Na$_{3}$La$_{3}$ZrTe$_{8}$ (R-3m) by r2SCAN+rVV10 → energy above hull 36 meV/atom, cohesive energy 4.30 eV/atom, density 5.04 g/cm³, formation energy with spin-orbit coupling -1.485 eV/atom
Sr3La (P-6m2) by r²SCAN → calculated band gap 0.00 eV
Pr$_{3}$ReO$_{8}$ (P2$_{1}$/c) by r²SCAN → hole mass (along c) 6.1 m_e, hole mass (normal to the bc plane) 9.6 m_e, hole mass (along b) 9.8 m_e
BaIrCl$_{6}$ (C2/c) by r2SCAN+rVV10 shifted to the HSE06 gap → refractive index at 589 nm (at 3° from a) 1.08, refractive index at 589 nm (along b) 1.26, refractive index at 589 nm (nearly perpendicular to the ab plane) 1.98